With hybrid DFT (HSE06), we obtain for rhombohedral Nb3Co4Zn [R-3m, No. 166] a computed band gap of 0.00 eV.
Calculations on hexagonal La2PtRhP2 [P-6m2, No. 187] with SevenNet-l3i5 (machine-learned potential) yield an energy of formation of -1.33 eV/atom.
Calculations on TiMoCu [P4/nmm] with DFT (LDA) (remark: doubtful: it includes the strain energy of another functional's geometry) yield an energy of formation of -0.16 eV/atom.
Calculations on monoclinic Hg3Zn3S4Te2 [Cm, No. 8] with PET-OMat-S (machine-learned potential) yield an energy of formation of -0.35 eV/atom.
Calculations on tetragonal Mg4Bi2O [I4/mmm, No. 139] with DFT (r2SCAN) yield a lowest optical phonon at the zone centre (negative if imaginary) of 65.55 cm⁻¹.
Calculations on cubic TaNi5 [F-43m, No. 216] (uniaxial [111] strain of -2.4%) with DFT-PBEsol (remark: without LO-TO splitting) yield a top optical phonon of 478 cm-1.
Calculations on trigonal ScGaAl2N4 [P3m1, No. 156] (uniaxial [0001] strain of -0.5%) with SCAN yield a computed band gap of 3.27 eV.
With SevenNet-0 (machine-learned potential), we obtain for tetragonal HfPdAl2 [P4/mmm, No. 123] a bulk modulus of 132 GPa.
With hybrid DFT (HSE06), we obtain for rhombohedral Na2SrPbBr6 [R3, No. 146] a computed smallest direct gap of 4.859 eV.
With DFT-PBEsol, we obtain for rhombohedral Hf2InS [R3m, No. 160] (constrained to the Ti2InS lattice) a resistivity times mean free path, ρλ (in the basal plane) of 11.72 10⁻¹⁶ Ω m² and a resistivity times mean free path, ρλ (along c) of 34.30 10⁻¹⁶ Ω m².
Calculations on rhombohedral KLi2P [R3m, No. 160] with BLYP yield a shear modulus (Hill average) of 12.16 GPa, a Young's modulus (Hill average) of 30.69 GPa, an elastic constant C11 of 64.18 GPa, an elastic constant C12 of 11.80 GPa and an elastic constant C13 of 0.09 GPa.
With PBEsol+SOC, we obtain for tetragonal Sc2LaCu [P4mm, No. 99] a density of states within about 0.2 eV of the Fermi level of 1.816 states/eV per atom and a largest spin moment on one atom of 0.000 μB.
Calculations on B2 IrAl with r2SCAN+rVV10 yield a density of states within about 0.2 eV of the Fermi level of 0.221 states/eV per atom and a mean Fermi velocity of 4.008 10⁵ m/s.
With SOGGA, we obtain for trigonal SrMg2AsP [P3m1, No. 156] (1:1 superlattice) a mean electron mass of 0.36 m_e.
With hybrid DFT (HSE06), we obtain for tetragonal ScTaP [P4/nmm, No. 129] (remark: doubtful: it includes the strain energy of another functional's geometry) an energy of formation of -1.04 eV/atom.
With DFT (LDA), we obtain for Mo3Ir [Pm-3n] (at 7.5 GPa) a lowest optical phonon at the zone centre (negative if imaginary) of 92.75 cm⁻¹.